Calculated properties

Within PBEsol on HSE06 geometries, S on Si's site next to interstitial Cl in diamond cubic Si (space group Fd-3m) (charge 0, spin 1/2, about Cs symmetry) is found to have a total net spin on chlorine atoms of 0.02 electrons, a total net spin on sulfur atoms of 0.02 electrons and a total net spin on silicon atoms of 0.96 electrons.